First-principles data

HSE06 hybrid DFT gives CsTiSe₂ (C2/c, No. 15) (-1% (100) biaxial strain) a volume of 36.1 Å3/atom.